DFT results

Calculations on a Ga atom (bonded to 5 O; 3.31 Å from the defect) at an O vacancy with one H 3.9 Å away (charge -1; as H on metal; the missing O was bonded to 2 Ga and 2 Zn; the metals nearest to the vacant site are Ga at 1.4 Å, Ga at 1.7 Å, Ga at 2.1 Å, Ga at 3.0 Å and Ga at 3.6 Å) in amorphous Ga-Zn-O with Ga:Zn = 5:1 with DFT-r2SCAN (remark: not checked against measurements; a learned potential made the glass; metals trap two of the electrons; without the cell's charged background, about 0.2 eV higher per unit of positive charge; with the core hole its sign may differ) yield a Ga 1s binding energy shift without final-state effects, relative to the Ga average in the defect-free film of -0.34 eV and an initial-state Ga 1s core-level binding energy shift relative to the same atom in the defect-free structure of 0.06 eV.

Calculations on a Ga atom (bonded to 4 O; 3.95 Å from the defect) at interstitial H (charge +1; as a hydroxyl; nearest metals Ga at 2.4 Å, Ga at 2.4 Å, Ga at 2.8 Å, Zn at 3.0 Å and Ga at 3.1 Å) in amorphous mixed oxide of indium, gallium and zinc in the atomic proportions 1:4:1 with DFT-r2SCAN (remark: not checked against measurements; a learned potential made the glass; without the cell's charged background, about 0.2 eV higher per unit of positive charge; with the core hole its sign may differ) yield a Ga 1s binding energy shift without final-state effects, relative to the Ga average in the defect-free film of -0.06 eV and an initial-state Ga 1s core-level binding energy shift relative to the same atom in the defect-free structure of 0.10 eV.

Calculations on a Ga atom (bonded to 4 O; 3.83 Å from the defect) at an O vacancy holding one H (charge -1; as H on metal; the missing O was bonded to 1 In, 2 Ga and 1 Zn; nearest metals Ga at 1.6 Å, Ga at 1.8 Å, Zn at 2.5 Å, In at 2.8 Å and Ga at 3.3 Å) in amorphous mixed oxide of indium, gallium and zinc in the atomic proportions 2:3:1 with DFT-r2SCAN (remark: not checked against measurements; a learned potential made the glass; metals trap two of the electrons, and in HSE06 such forms are almost never as stable as charge +1; without the cell's charged background, about 0.2 eV higher per unit of positive charge; with the core hole its sign may differ) yield a Ga 1s binding energy shift without final-state effects, relative to the Ga average in the defect-free film of 0.08 eV and an initial-state Ga 1s core-level binding energy shift relative to the same atom in the defect-free structure of -0.22 eV.

With DFT-r2SCAN, we obtain for a Ga atom (with a share of the trapped electrons; neighbours O at 1.89, 1.89 and 1.93 Å; nearest metal Ga at 2.45 Å; 4.5 Å from the defect) at interstitial H (charge -1; as a hydroxyl; nearest metals Zn at 2.5 Å, In at 2.6 Å, In at 2.6 Å, Ga at 2.6 Å and In at 2.9 Å) in amorphous In-Ga-Zn oxide (In:Ga:Zn = 3:1:1) (remark: not checked against measurements; a learned potential made the glass; metals trap two of the electrons, and in HSE06 such forms are almost never as stable as charge +1; includes a lasting rearrangement of the glass; without the cell's charged background, about 0.2 eV higher per unit of positive charge; with the core hole its sign may differ) a Ga 1s binding energy shift without final-state effects, relative to the Ga average in the defect-free film of 0.04 eV and an initial-state Ga 1s core-level binding energy shift relative to the same atom in the defect-free structure of 0.12 eV.

Calculations on a Ga atom (bonded to 4 O; 2.44 Å from the defect) at interstitial H (charge +1; as a hydroxyl; nearest metals Ga at 2.4 Å, Ga at 2.5 Å, Zn at 2.8 Å, In at 3.4 Å and Zn at 3.5 Å) in amorphous mixed oxide of indium, gallium and zinc in the atomic proportions 1:3:6 with DFT-r2SCAN (remark: not checked against measurements; a learned potential made the glass; without the cell's charged background, about 0.2 eV higher per unit of positive charge; with the core hole its sign may differ) yield a Ga 1s binding energy shift without final-state effects, relative to the Ga average in the defect-free film of 0.64 eV and an initial-state Ga 1s core-level binding energy shift relative to the same atom in the defect-free structure of 0.56 eV.

Calculations on a Ga atom (with a share of the trapped electrons; neighbours O at 1.88, 1.90, 2.06 and 2.08 Å; nearest metal Ga at 2.41 Å; 3.46 Å from the defect) at interstitial H (charge -1; as a hydroxyl; nearest metals Ga at 2.4 Å, Ga at 2.6 Å, Ga at 2.6 Å, Ga at 2.7 Å and Ga at 2.8 Å) in amorphous form of Ga2O3 with DFT-r2SCAN (remark: not checked against measurements; a learned potential made the glass; metals trap two of the electrons; includes a lasting rearrangement of the glass; without the cell's charged background, about 0.2 eV higher per unit of positive charge; with the core hole its sign may differ) yield a Ga 1s binding energy shift without final-state effects, relative to the Ga average in the defect-free film of -0.34 eV and an initial-state Ga 1s core-level binding energy shift relative to the same atom in the defect-free structure of 0.14 eV.

Calculations on a Ga atom (bonded to 4 O; 3.72 Å from the defect) at an O vacancy (charge +2; the missing O was bonded to 2 Ga and 1 Zn; nearest metals Ga at 1.9 Å, Ga at 2.0 Å, Zn at 2.0 Å, Zn at 3.2 Å and Ga at 3.3 Å) in amorphous Ga-Zn-O with Ga:Zn = 2:1 with DFT-r2SCAN (remark: not checked against measurements; a learned potential made the glass; includes a lasting rearrangement of the glass; without the cell's charged background, about 0.2 eV higher per unit of positive charge; with the core hole its sign may differ) yield a Ga 1s binding energy shift without final-state effects, relative to the Ga average in the defect-free film of -0.27 eV and an initial-state Ga 1s core-level binding energy shift relative to the same atom in the defect-free structure of -0.07 eV.

With DFT-r2SCAN, we obtain for a Ga atom (bonded to 4 O; 3.13 Å from the defect) at an O vacancy holding two H (charge +2; as one H on metal and a hydroxyl; the missing O was bonded to 2 Ga and 1 Zn; nearest metals Zn at 1.7 Å, Ga at 1.8 Å, Ga at 3.0 Å, Ga at 3.1 Å and Ga at 3.6 Å) in amorphous Ga-Zn-O with Ga:Zn = 1:1 (remark: not checked against measurements; a learned potential made the glass; includes a lasting rearrangement of the glass; without the cell's charged background, about 0.2 eV higher per unit of positive charge; with the core hole its sign may differ) a Ga 1s binding energy shift without final-state effects, relative to the Ga average in the defect-free film of 0.91 eV and an initial-state Ga 1s core-level binding energy shift relative to the same atom in the defect-free structure of 0.50 eV.

Calculations on a Ga atom (neighbours O at 1.81, 1.89, 1.89, 1.92 and 2.35 Å; nearest metal Zn at 2.76 Å) in amorphous mixed oxide of indium, gallium and zinc in the atomic proportions 1:3:2 (quenched structure 6, no defects) with DFT-r2SCAN (remark: not checked against measurements; a learned potential made the glass) yield a Ga 1s binding energy shift without final-state effects, relative to the Ga average in the defect-free film of -0.30 eV.

Calculations on a Ga atom (bonded to 4 O; 2.46 Å from the defect) at an O vacancy holding two H (charge +2; as one H on metal and a hydroxyl; the missing O was bonded to 2 Ga and 1 Zn; nearest metals Ga at 1.6 Å, Zn at 2.7 Å, Ga at 2.8 Å, Ga at 2.8 Å and Ga at 3.1 Å) in amorphous mixed oxide of indium, gallium and zinc in the atomic proportions 1:2:1 with DFT-r2SCAN (remark: not checked against measurements; a learned potential made the glass; without the cell's charged background, about 0.2 eV higher per unit of positive charge; with the core hole its sign may differ) yield a Ga 1s binding energy shift without final-state effects, relative to the Ga average in the defect-free film of 0.30 eV and an initial-state Ga 1s core-level binding energy shift relative to the same atom in the defect-free structure of 0.91 eV.

Calculations on a Ga atom (bonded to 5 O; 3.33 Å from the defect) at an O vacancy holding one H (charge +1; as H on metal; the missing O was bonded to 1 In and 2 Ga; nearest metals In at 1.6 Å, Ga at 1.9 Å, Ga at 3.2 Å, In at 3.2 Å and Ga at 3.3 Å) in amorphous In-Ga-O with In:Ga = 2:1 with DFT-r2SCAN (remark: not checked against measurements; a learned potential made the glass; includes a lasting rearrangement of the glass; without the cell's charged background, about 0.2 eV higher per unit of positive charge; with the core hole its sign may differ) yield a Ga 1s binding energy shift without final-state effects, relative to the Ga average in the defect-free film of -0.12 eV and an initial-state Ga 1s core-level binding energy shift relative to the same atom in the defect-free structure of 0.25 eV.

Calculations on a Ga atom (with a share of the trapped electrons; neighbours O at 1.85, 1.87 and 1.90 Å; nearest metal In at 2.79 Å; 1.66 Å from the defect) at an O vacancy with one H 3.7 Å away (charge -1; as H on metal; the missing O was bonded to 4 In; the metals nearest to the vacant site are Ga at 1.7 Å, In at 1.7 Å, In at 1.8 Å, In at 3.2 Å and Zn at 3.6 Å) in amorphous mixed oxide of indium, gallium and zinc in the atomic proportions 4:1:1 with DFT-r2SCAN (remark: not checked against measurements; a learned potential made the glass; it may ionize in a larger cell; metals trap two of the electrons, and in HSE06 such forms are almost never as stable as charge +1; without the cell's charged background, about 0.2 eV higher per unit of positive charge; with the core hole its sign may differ) yield a Ga 1s binding energy shift without final-state effects, relative to the Ga average in the defect-free film of 0.08 eV and an initial-state Ga 1s core-level binding energy shift relative to the same atom in the defect-free structure of 0.39 eV.